Computed values

DFT-r2SCAN gives the (11-20) surface of MgZn4O5 (P3m1) (ending in MgZn4O5 over MgZn4O5) an outward relaxation of surface Mg atoms relative to the slab center of -0.06 Å, an outward relaxation of surface Zn atoms relative to the slab center of -0.25 Å and an outward relaxation of surface O atoms relative to the slab center of 0.00 Å.

DFT-r2SCAN predicts that tetragonal PrPd2Si2(103) surface (I4/mmm, No. 139) (outermost layer Pd, subsurface Si) has an outward relaxation of surface Pd atoms relative to the slab center of -0.28 Å.

DFT-r2SCAN gives cubic Zn3BeS4(100) surface (P-43m, No. 215) (outermost layer a half-occupied layer of Zn, subsurface 2 S) an outward relaxation of surface Zn atoms relative to the slab center of -1.04 Å.

DFT-r2SCAN predicts that cubic V3Co(110) surface (Pm-3n, No. 223) (outermost layer a half-occupied layer of V, subsurface V and Co) has an outward relaxation of surface V atoms relative to the slab center of -0.24 Å.

r2SCAN+rVV10 predicts that monoclinic Rb3SmP2S8(10-1) surface (P2_1, No. 4) (outermost layer Rb, subsurface S) has an outward relaxation of surface Rb atoms relative to the slab center of -0.12 Å.

DFT-r2SCAN predicts that tetragonal SrFe2P2(001) surface (I4/mmm, No. 139) (outermost layer a half-occupied layer of Sr, subsurface P) has an outward relaxation of surface Sr atoms relative to the slab center of -0.40 Å.

DFT-r2SCAN predicts that triclinic ScTi9N9(-121) surface (P-1, No. 2) (outermost layer ScTi9N9, subsurface ScTi9N9) has an outward relaxation of surface N atoms relative to the slab center of 0.05 Å and an outward relaxation of surface Sc atoms relative to the slab center of 0.08 Å.

r2SCAN+rVV10 gives orthorhombic Ba2YInS5(100) surface (Cmc2_1, No. 36) (outermost layer Ba2YInS5, subsurface Ba2YInS5) an outward relaxation of surface In atoms relative to the slab center of -0.30 Å, an outward relaxation of surface Y atoms relative to the slab center of -0.43 Å and an outward relaxation of surface Ba atoms relative to the slab center of -0.11 Å.

DFT-r2SCAN gives tetragonal Mg2PdIn(102) surface (P4/mmm, No. 123) (outermost layer Mg, subsurface PdIn) an outward relaxation of surface Mg atoms relative to the slab center of 0.15 Å.

DFT-r2SCAN predicts that beta-CaP2O6(001) surface (outermost layer O, subsurface PO2 and O) has an outward relaxation of surface O atoms relative to the slab center of -0.01 Å.

DFT-r2SCAN predicts that the (103) surface of Bi2FeO6 (P42/mnm) (ending in O over 2 O, Bi2Fe, 2 O, O and O) has an outward relaxation of surface O atoms relative to the slab center of -0.10 Å.

r2SCAN+rVV10 predicts that the (001) surface of Ba2SiSe4 (P21/m) (ending in Ba over Se) has an outward relaxation of surface Ba atoms relative to the slab center of -0.40 Å.

r2SCAN+rVV10 predicts that a (10-1) slab of kermesite (Sb2OS2) (outermost layer S, subsurface S and 2 Sb) has an outward relaxation of surface S atoms relative to the slab center of 0.00 Å.

DFT-r2SCAN gives hexagonal Zr5Sn3N(10-10) surface (P6_3/mcm, No. 193) (outermost layer Sn, subsurface Zr) an outward relaxation of surface Sn atoms relative to the slab center of 0.04 Å.

DFT-r2SCAN predicts that cubic WRu3(110) surface (Pm-3m, No. 221) (outermost layer a half-occupied layer of Ru, subsurface WRu) has an outward relaxation of surface Ru atoms relative to the slab center of -0.16 Å.

DFT-r2SCAN predicts that the (100) surface of La2Al4O9 (Pbam) (ending in La (out of LaAlO2) over AlO2 (out of LaAlO2) and 2 O) has an outward relaxation of surface La atoms relative to the slab center of -0.12 Å.

DFT-r2SCAN gives rhombohedral RhF3(10-10) surface (R-3c, No. 167) (outermost layer RhF3, subsurface RhF3) an outward relaxation of surface Rh atoms relative to the slab center of -0.09 Å.

r2SCAN+rVV10 gives orthorhombic NaAlI4(011) surface (Pnma, No. 62) (outermost layer I, subsurface I and I) an outward relaxation of surface I atoms relative to the slab center of -0.13 Å.

DFT-r2SCAN predicts that cubic Ru2FeSi(110) surface (Fm-3m, No. 225) (outermost layer Ru2FeSi, subsurface Ru2FeSi) has an outward relaxation of surface Ru atoms relative to the slab center of -0.08 Å, an outward relaxation of surface Fe atoms relative to the slab center of 0.07 Å and an outward relaxation of surface Si atoms relative to the slab center of -0.05 Å.

DFT-r2SCAN gives C15 TaCo2(100) surface (Fd-3m, No. 227) (outermost layer a half-occupied layer of Ta, subsurface 2 Co) an outward relaxation of surface Ta atoms relative to the slab center of -0.44 Å.

DFT-r2SCAN predicts that tetragonal Sc4GeS3(100) surface (I4/mmm, No. 139) (outermost layer Sc4GeS3, subsurface Sc4GeS3) has an outward relaxation of surface Sc atoms relative to the slab center of -0.17 Å, an outward relaxation of surface Ge atoms relative to the slab center of 0.29 Å and an outward relaxation of surface S atoms relative to the slab center of 0.05 Å.

DFT-r2SCAN predicts that rhombohedral Al2(SeO4)3(01-12) surface (R-3, No. 148) (outermost layer a half-occupied layer of O, subsurface a half-occupied layer of O and O) has an outward relaxation of surface O atoms relative to the slab center of 0.17 Å.

DFT-r2SCAN gives cubic CaAu5(110) surface (F-43m, No. 216) (outermost layer a half-occupied layer of Au, subsurface CaAu3) an outward relaxation of surface Au atoms relative to the slab center of -0.24 Å.

DFT-r2SCAN predicts that monoclinic Y2Mn2Si2C(20-1) surface (C2/m, No. 12) (outermost layer a half-occupied layer of C, subsurface Y) has an outward relaxation of surface C atoms relative to the slab center of -0.44 Å.